Compound, System, Functional, Remark, Result
Si2Cl6 over chlorinated rutile TiO2(110) bearing Cl at 2.6 nm⁻² in terminal and 2.6 nm⁻² in bridging sites, associative (non-dissociative) adsorption at 0.87 nm⁻², RPBE-D3//r2SCAN+rVV10, not checked against measurements; depends on the slab's thickness, binding energy to the surface (negative if bound) -0.59 eV
"SiH2(NHtBu)2 adsorbed on Si(100)-(2×1), with one NH2 and one H on each dimer, and every NH2 on the same side of the row", associative (non-dissociative) adsorption at 0.42 nm⁻², r2SCAN+rVV10, not checked against measurements, binding energy to the surface (negative if bound) -0.67 eV
W(NtBu)2(NMe2)2 adsorbed on a free monolayer of WS2, associative (non-dissociative) adsorption at 0.72 nm⁻², HSE06-D3//r2SCAN+rVV10, not checked against measurements, binding energy to the surface (negative if bound) -1.28 eV
SiHMe3 adsorbed on bare GaAs(110), associative (non-dissociative) adsorption at 0.74 nm⁻², rev-vdW-DF2//r2SCAN+rVV10, the same calculation in r2SCAN+rVV10 missed its lab check, binding energy to the surface (negative if bound) -0.56 eV
RuH2(PF3)4 adsorbed on H-precovered Ru(0001) with 10.1 H atoms per nm², 1.59 nm² surface supercell, r2SCAN+rVV10//rev-vdW-DF2, the same calculation in rev-vdW-DF2 missed its lab check on clean surfaces; an adsorbed state may be short-lived; it may split as it lands; the search may have missed a lower arrangement of the layer, ΔE_ads (negative for stable adsorption) -0.74 eV
SF6 on hydroxylated β-Ga2O3(010) with 5.8 μ1-OH and 5.8 bridging OH per nm², associative (non-dissociative) adsorption at 0.73 nm⁻², RPBE-D3//r2SCAN+rVV10, not checked against measurements, binding energy to the surface (negative if bound) -0.23 eV
SiH3CH3 adsorbed at 2.4 (CH3)3CN nm⁻² precoverage on the Si-terminated tetragonal MoSi2(112) surface, 1.65 nm² surface supercell, optB88-vdW//rev-vdW-DF2, the same calculation in rev-vdW-DF2 missed its lab check on clean surfaces, ΔE_ads (negative for stable adsorption) -0.41 eV
"NbF5/NbSi2(10-12) (Si termination, N(CH3)2 precoverage 3.3 nm⁻²)", 1.53 nm² surface supercell, r2SCAN+rVV10//rev-vdW-DF2, the same calculation in rev-vdW-DF2 missed its lab check on clean surfaces; the surface itself rearranges; an adsorbed state may be short-lived; the search may have missed a lower arrangement of the layer, ΔE_ads (negative for stable adsorption) -1.24 eV
RhCl3 adsorbed on Si-terminated MnP-type RhSi(011) (axes b < a < c) precovered with 7.6 CH3 per nm², 1.58 nm² surface supercell, RPBE//rev-vdW-DF2, "the same calculation in rev-vdW-DF2 missed its lab check on clean surfaces; the layer rearranges into a higher form than its reference, and a lower one may exist; the search may have missed a lower arrangement of the layer", ΔE_ads (negative for stable adsorption) 0.16 eV
clean beta-phase Si3N4(0001) substrate after B2H6 adsorption, associative (non-dissociative) adsorption at 0.67 nm⁻², rev-vdW-DF2//r2SCAN+rVV10, "not checked against measurements; the surface is metastable, as it has a lower form; at best metastable, as a reacted form is lower in r2SCAN+rVV10", binding energy to the surface (negative if bound) -0.75 eV
CH3CHCH2 adsorbed on Pt(111), -, RPBE//rev-vdW-DF2, the same calculation in rev-vdW-DF2 missed its lab check, ΔE_ads (negative for stable adsorption) -0.51 eV; formation energy with CH4(g) and H2(g) as reference states 2.53 eV
O2* on hfac-precovered Ir(211) (1.6 hfac/nm²), "1.82 nm² cell, hfac: hexafluoroacetylacetonate", rev-vdW-DF2, this method missed its lab check on clean surfaces, ΔE_ads (negative for stable adsorption) -2.80 eV
Si3H8 on Ni/Si-terminated NiSi(111) with preadsorbed acac (1.9 nm⁻²), "1.54 nm² cell, acac: acetylacetonate", optB88-vdW//rev-vdW-DF2, the same calculation in rev-vdW-DF2 missed its lab check on clean surfaces; an adsorbed state may be short-lived, ΔE_ads (negative for stable adsorption) -0.69 eV
"SiMe3(NHSiMe3) adsorbed on chlorinated monoclinic HfO2(-111), with 2.3 terminal Cl and 6.9 bridging Cl per nm²", associative (non-dissociative) adsorption at 0.76 nm⁻², RPBE-D3//r2SCAN+rVV10, not checked against measurements, binding energy to the surface (negative if bound) -0.61 eV
Mo(PF3)6 adsorbed on H-precovered Mo(110) with 4.6 H atoms per nm², 1.75 nm² surface supercell, RPBE//rev-vdW-DF2, the same calculation in rev-vdW-DF2 missed its lab check on clean surfaces; a ligand is bound by another atom than usual, ΔE_ads (negative for stable adsorption) 0.68 eV
TiCpCl3 adsorbed on Al-terminated γ-TiAl(110) precovered with 3.7 CH3CH(CH2)CH3 per nm², 1.37 nm² cell, r2SCAN+rVV10//rev-vdW-DF2, the same calculation in rev-vdW-DF2 missed its lab check on clean surfaces; the surface itself rearranges; may include a further rebuilding of the surface; the slab's lower magnetic state isn't used, ΔE_ads (negative for stable adsorption) -0.54 eV